Formula  System  Functional  Remark  Core-level Na 1s binding-energy shift (relative to Na on Mg's site at charge -1) [eV]
B1 magnesium oxide  substitutional Na impurity at the Mg site paired with a substitutional Al impurity at the Mg site, charge 0, atom: Na with 6 O at 2.21 to 2.22 Å, part of the defect  PBEsol ΔSCF on r2SCAN geometries  such values missed their lab check, which had only other elements  0.40